First-principles data

Calculations on TaNb2SbO10 (space group Pm, No. 6) with MACE-MPA-0 (machine-learned potential) (remark: without LO-TO splitting) yield a highest zone-center phonon of 894 cm⁻¹.